Crystal, Space group, Theory, Cell volume per atom [Å³ per atom]
HgSeTeZn, P3m1, Stillinger-Weber (force field), 28
B2PbV5, I4/mcm, DFT-PBEsol, 13